{"formula": "Hf₅Mn₄Cu", "sg": "P4/mmm", "case": "+1.2% uniaxial strain along [110]", "xc": "MACE-MPA-0 (machine-learned potential)", "strain energy per atom [meV atom⁻¹]": 1.239, "uniaxial normal stress (compression negative) [GPa]": 2.059}
{"formula": "Sr₂Ir", "sg": "I4/mcm", "xc": "PBEsol", "remark": "without LO-TO splitting", "highest optical phonon frequency at Γ [1/cm]": 142}
{"formula": "Al₃NiRu", "sg": "P3m1", "xc": "PBEsol+DMFT", "theoretical band gap [eV]": 0.00}
{"formula": "Hf2Nb3N4", "sg": "P-3m1", "case": "on the lattice of Hf2Zr3N4", "xc": "rVV10", "electronic density of states near the Fermi level (within about 0.2 eV) [states/eV per atom]": 0.374}
{"formula": "InCuTiCl₆", "sg": "P312", "case": "-0.75% biaxial strain in the (0001) plane", "xc": "r²SCAN", "cell volume per atom [A^3/atom]": 26.2}
{"formula": "boron monoselenide", "sg": "R-3m", "xc": "HSE12s", "theoretical band gap [eV]": 2.70}
{"formula": "Mn₂Ga₃", "sg": "P4/m", "case": "spins ferromagnetic", "xc": "AM05", "theoretical band gap [eV]": 0.00}
{"formula": "monoclinic silver carbonate", "case": "-1.5% uniaxial strain along [100]", "xc": "HSE06", "theoretical band gap [eV]": 1.90, "observed": "unstrained Ag2CO3 (monoclinic, P21/m): band gap 2.5 eV"}
{"formula": "MgHg₂STe₂", "sg": "Cm", "case": "at 2 GPa", "xc": "HLE16", "theoretical lowest direct bandgap [eV]": 0.979}
{"formula": "RaAs2O6", "sg": "P-31m", "xc": "PET-MAD-S 1.6 (machine-learned potential)", "wavenumber of the lowest-lying optical phonon at the Brillouin zone centre (negative if imaginary) [1/cm]": 88.30}
{"formula": "YScAu₂Sn₂", "sg": "P3m1", "xc": "HSE06", "remark": "doubtful: it includes the strain energy of another functional's geometry", "ΔH_f [eV/atom]": -0.85}
{"formula": "Ir3Fe3Pd", "sg": "Cmcm", "case": "at 3 GPa", "xc": "r²SCAN", "cell volume per atom [A^3/atom]": 13.4}
{"formula": "VCo₃", "sg": "I4/mmm", "xc": "PBEsol", "ΔH_f [eV/atom]": -0.15}
{"formula": "tantalum phosphide", "sg": "Cmcm", "xc": "r²SCAN", "ρ [g/cm3]": 11.34, "average nearest-neighbor distance [Å]": 2.502, "cell length a [Å]": 3.196, "lattice parameter b [Å]": 8.925, "lattice constant c [Å]": 4.351, "mean bond length between the P site and its 2 nearest neighbours [Å]": 2.502, "observed": "TaP (tetragonal, I41md): density 11.15 g/cm³ (theoretical density)"}
{"formula": "FeIn₂SnO₆", "sg": "R-3", "case": "no spin", "xc": "r²SCAN", "electronic density of states near the Fermi level (within about 0.4 eV) [states/eV per atom]": 0.639, "E − E_FM (reference started ferromagnetic) [meV per Fe atom]": 991.3}
{"formula": "Co2Pt2PdNi", "sg": "P4mm", "case": "+1.5% biaxial strain in the (001) plane", "xc": "PBEsol", "electronic density of states near the Fermi level (within about 0.2 eV) [states/eV per atom]": 1.169, "spin polarisation in the vicinity of the Fermi level [%]": -62.91, "largest local spin magnetic moment μ_spin [μ_B]": 1.916, "strain energy per atom [meV atom⁻¹]": 5.831, "mean in-plane stress σ_∥ (positive = tensile) [GPa]": 4.572}